Simulation summary

| Crystal | Space group | Functional | V/N [A^3/atom] |
|---|---|---|---|
| MoRu | R3̄m | PET-MAD-S 1.6 (machine-learned potential) | 14.7 |
| ordered Ge₀.₇₅Si₀.₂₅ | C2/m | DFT (PBE) | 22.9 |
| ordered Ru₂Si₀.₂₅Ge₀.₇₅ | P6̄m2 | DFT (PBE) | 14.1 |
| Mg2SnTiO6 | P4mm | DFT (PBE) | 13.7 |